DFT results

Formula  Symmetry  System  Theory  Remark  Result
free-standing (001) slab of monoclinic (P21/c) HfO₂ with 4 cation layers  -  double-sided H₂O adsorption, 2 per side per 26 Å² cell  r2SCAN+rVV10  the same calculation in HSE06 missed its lab check; sensitive to the arrangement of H; the k-mesh can miss a band edge  bulk-referenced ionization potential (average of the two surfaces) 6.28 eV
wet-chemical scission of the organosilicate low-k model compound SiF₃–CH₃ at its Si–C bond by F⁻ plus NH₄⁺ in aqueous medium  -  microsolvated by 3 additional H2O, c(preassociated etchant) = 1 mol/L, associative path  r2SCAN-D4/SMD//B3LYP-D4  this method missed its lab check; the change with temperature is unreliable  log₁₀(k_TST/s⁻¹) per bond (80 °C, [preassociated etchant] = 1 M) -4.8
anatase TiO₂:Sc,H (2 Sc replacing Ti, 2 interstitial H, 8-formula-unit cell)  -  lowest in energy of the arrangements tried, relaxed to σij = 0, P1̄ space group, indexed on the ideal anatase cell with a ≤ b  PBEsol on r2SCAN+rVV10 geometries  not checked against measurements  average Born effective charge of O along the a axis -2.70 e; avg. O Born effective charge (BEC, bb component) -3.05 e; Born effective charge along c averaged over all O ions -2.43 e; average Born effective charge of H along the a axis 0.38 e; avg. H Born effective charge (BEC, bb component) 0.73 e; Born effective charge along c averaged over all H ions 0.44 e
O vacancy occupied by a single H atom in amorphous In-Ga-Zn-O (In:Ga:Zn = 3:2:1)  -  H bound to Ga/In at 1.62/2.19 Å, q = -1, no O closer to H than the one at 2.51 Å  r²SCAN  a learned potential made the glass; this method's wavenumbers just missed their lab check  ω_max of H (harmonic) 1636 cm⁻¹; Bader atomic charge of H -0.46 e
cubic aluminum  Fm3̄m  Li substituting for Al at the (111) coherent twin boundary  r2SCAN (VASP)  -  relaxation volume Ω_rel in the bulk-like region distant from the fault 0.0 Å^3
pristine Ir(111)  -  Si atom (bonded to 2 H and 2 I) of intact adsorbed SiH2I2, 0.98 nm⁻² coverage  PBEsol ΔSCF on r2SCAN+rVV10 geometries  its lab check passed, but had no case like this; at best metastable, as a reacted form is lower  BE(Si 2p3/2) relative to the Fermi edge with single-line experimental calibration 100.90 eV
gaseous [Zr(SiH3)4]2  -  -  PBE0-D3(BJ)  a species has a lower, rearranged form  μ 3.65 D; energy of the highest occupied molecular orbital -6.11 eV; computed E_gap (HOMO-LUMO) 3.08 eV; E_ZPVE 516.2 kJ mol⁻¹; S° at T = 298 K 690 J/(mol K); harmonic frequency of the mode with the highest IR intensity 837 cm⁻¹
the reaction cyclo[C(CHC)CHCHCHCH]* + O* → cyclo[C(CHC)CCHCHCH]* + OH* on Ru(0001)  -  -  r2SCAN+rVV10//rev-vdW-DF2  the same calculation in rev-vdW-DF2 missed its lab check  activation energy Ea (reference: reactants adsorbed separately) 2.00 eV